* reaction Ir(MeCp)(cod)* → Ir(cyclo[C(CH2)CHCHCHCH])(cod)* + H* on Ir(111) precovered with 7.4 O per nm², 1.61 nm² cell, cod: 1,5-cyclooctadiene: RPBE//rev-vdW-DF2 (remark: any barrier to entering the layer is left out) E<sub>TS</sub> − E(gas-phase reactant) 1.85 eV